According to PBEsol, the monoclinic ordered Mg0.8Zn0.2O (100) surface [C2/m] (17.2 Å film) has an average nearest-neighbour interatomic distance of 2.026 Å, a film thickness measured between the outermost atomic centers of 16.25 Å and a min. internuclear distance of 1.868 Å.
According to PBEsol, a (11-20) film of VSe (about 7 Å thick, with S for the outermost Se) has a net spin moment of 1.04 μB per atom.
According to PBEsol, monoclinic ordered In0.4Ga0.4Al0.2As0.6P0.4 [Cm] has a conduction-band effective mass of 0.05 m0.
At the PBE+D3 level, monoclinic BiSb3SSe5 [Cm] (remark: doubtful: it includes the strain energy of another functional's geometry) shows a formation energy per atom of -0.23 eV/atom.